First-principles data

| Formula | Symmetry | System | Method | Calculated VBM–CBM gap [eV] |
|---|---|---|---|---|
| Cd3ZnS3Te | P3m1 | (11-20) surface, 8.3 Å film | HSE06 | 2.39 |